[GW (G0W0 from r²SCAN)] α-titanium nitride bromide: quasiparticle weight at valence top = 0.73, quasiparticle weight at conduction bottom = 0.72
[r2SCAN] MnRh6Ir (P4/mmm, No. 123): resistivity times mean free path along worst axis = 8.24 ×10⁻¹⁶ Ω m²
[HSE06] Cs5CuO2Se (P4/mmm, No. 123): calculated least direct gap = 2.09 eV, calculated band gap with spin-orbit coupling = 2.06 eV
[r2SCAN] ZrTi5N6 (C2/m, No. 12): resistivity times mean free path along worst axis = 8.09 ×10⁻¹⁶ Ω m²
[r2SCAN] Rb4BeH6 (Cm, No. 8): energy above hull = 60 meV/atom, cohesive energy = 2.16 eV/atom, density = 2.50 g/cm³
[r²SCAN+U+rVV10] PbMnCl6 (C2/c): hole mass (at 10° from [101]) = 2.4 m_e, hole mass (along b) = 5.6 m_e, hole mass (at 15° from [10−1]) = 6.0 m_e
[r2SCAN] Hf2FePt9 (P4/mmm, No. 123): sizes of spin moments (with spin-orbit coupling, Fe) = 3.67 μB
[r²SCAN+U] YFe(AsO4)2 (I-4m2, No. 119): gap slope with pressure = 31.3 meV/GPa, calculated gap slope with log volume = -4.34 eV, calculated least direct gap slope with log volume = -4.09 eV, log moment slope with log volume = 0.03, hydrostatic bulk modulus = 139 GPa